[r²SCAN] HfCuAgZn (F-43m): perceptual lightness L* = 71, redness (a*) = 11, yellowness (b*) = 7, colour coordinate C* (CIELAB) = 13
[r²SCAN] cubic BaPu₂O₄ (Fd-3m, No. 227): calculated band gap = 0.00 eV
[r²SCAN+U+rVV10] FeF4 (P21/c): stiffness matrix element C44 = 52.8 GPa, stiffness matrix element C55 = 23.6 GPa, stiffness matrix element C66 = 21.7 GPa, stiffness matrix element C15 = -2.5 GPa, stiffness matrix element C25 = -11.4 GPa, stiffness matrix element C35 = -18.8 GPa
[r²SCAN] tetragonal AlRh₂O₆ (P4₂/mnm, No. 136): mean Bader atomic volume of aluminum = 3.2 Å³, mean Bader atomic volume of rhodium = 10.3 Å³, mean Bader atomic volume of oxygen = 10.8 Å³
[r²SCAN] cubic AgCo₂Te₄ (Fd-3m, No. 227): ratio of absorption cross-section to particle volume for a small sphere suspended in water at wavelengths of 400 to 700 nm = 18 μm²/μm³, ratio of absorption cross-section to particle volume for a small sphere suspended in water at wavelengths of 700 to 1350 nm = 6.0 μm²/μm³
[r²SCAN] tetragonal Ba₂Au₄Zn₃In (P-4m2, No. 115): bandwidth of hyperbolic dispersion = 0.00 eV, average imaginary part of the interband relative permittivity (800–2500 nm) = 41
[r²SCAN+rVV10] monoclinic C₅H₄ClIN₄O (P2₁/c, No. 14): average partial charge on carbon by Bader partitioning = 0.89 e, average partial charge on hydrogen by Bader partitioning = 0.49 e, average partial charge on oxygen by Bader partitioning = -1.23 e, average partial charge on nitrogen by Bader partitioning = -1.29 e, average partial charge on iodine by Bader partitioning = 0.20 e, average partial charge on chlorine by Bader partitioning = -0.17 e
[r²SCAN+rVV10] monoclinic C₁₁H₁₇N₃O₃ (Pc, No. 7): bulk modulus = 15 GPa
[r²SCAN + SOC] monoclinic Na₃GeSe₃ (P2₁/c, No. 14): r2SCAN band gap with spin-orbit coupling = 2.38 eV
[r²SCAN] Y2RhB6 (Pbam): imaginary part of the interband dielectric function at 3 eV = 14, imaginary part of the interband dielectric function at 5 eV = 8.4
[r²SCAN+rVV10] triclinic C₂H₉N₄O₅P (P-1, No. 2): electron density-of-states effective mass = 8.9 m_0, effective conduction band density of states (300 K) = 6.7e+20 cm^-3, gap to the next-higher conduction band = 0.13 eV, effective mass of a hole (m*h) = 7.1 m_0, valence-band density-of-states effective mass = 10 m_0, Nv at 300 K = 8.4e+20 cm^-3
[r²SCAN] monoclinic Sr₂ZnTaO₆ (P2₁/c, No. 14): total spin moment (SOC included) = 0.98 μB per formula unit
[r²SCAN+rVV10] SrMg2Bi2 (C2/m): average partial charge on strontium by Bader partitioning = 1.45 e, average partial charge on magnesium by Bader partitioning = 1.50 e, average partial charge on bismuth by Bader partitioning = -2.23 e
[r²SCAN] hexagonal Ba₂In₆Ge₃ (P-62m, No. 189): plasma energy ħω_p = 3.41 eV, rms Fermi velocity ⟨v_F²⟩^(1/2) = 5.15 ×10⁵ m/s, λ × ρ0 = 24.7 ×10⁻¹⁶ Ω m², minimum plasma frequency = 3.40 eV, maximum plasma energy ħω_p = 3.45 eV, ρλ along the most favorable axis = 23.4 ×10⁻¹⁶ Ω m²
[r²SCAN] monoclinic Rh₂PtGe₄ (C2/m, No. 12): ratio of absorption cross-section to particle volume for a small sphere suspended in water at wavelengths of 400 to 700 nm = 13 μm²/μm³, ratio of absorption cross-section to particle volume for a small sphere suspended in water at wavelengths of 700 to 1350 nm = 5.0 μm²/μm³
[r²SCAN] Y4Mo2Ga3C3 (C2/c): occupied Ga 4p band center relative to the Fermi level = -2.42 eV, 2p-projected electron count per C site in the occupied bands = 3.2, occupied C 2p band center relative to the Fermi level = -3.23 eV